First-principles data

Calculations on a surface Hf atom (bonded to 6 O, and to F of the adsorbate; 1.1 Å below the adsorbate-free surface's top heavy atom) beside intact adsorbed MoF6 on hydroxylated monoclinic HfO2(001), with 7.6 bridging OH per nm² (coverage 0.95 per nm²) with r2SCAN ΔSCF on r2SCAN+rVV10 geometries (remark: its lab check passed, but had no case like this; its calibration, in a metal, may not carry over; at best metastable, as a reacted form is lower; less sure for a transition metal in a compound) yield a core-level Hf 4f7/2 binding energy (from the vacuum level of the adsorbate-free surface, calibrated to one measured line) of 21.85 eV.